[HSE06 hybrid DFT] gallium nitride, Ta(Ga) center, charge +1, spin 1/2, about Cs symmetry, nucleus: Ga with 4 N at 1.93 to 1.97 Å, 3.19 Å from the atom with the most spin (remark: the isotropic part lacks core polarization): isotropic hyperfine parameter a(⁶⁹Ga) = 173 MHz, dipolar hyperfine coupling T(⁶⁹Ga) (A∥ = A_iso + 2T) = 4.57 MHz
[DD-PBE0 on HSE06 geometries] β-gallium oxide [C2/m], Be(Ga) center, charge +1, spin 1, on the Ga site with 4 O at a mean 1.84 Å, about C1 symmetry, nucleus: Ga with 4 O at 1.83 to 1.87 Å, 5.13 Å from the atom with the most spin (remark: a lower, rearranged state exists; the isotropic part lacks core polarization): isotropic hyperfine parameter a(⁶⁹Ga) = -12.2 MHz, dipolar hyperfine coupling T(⁶⁹Ga) (A∥ = A_iso + 2T) = 0.32 MHz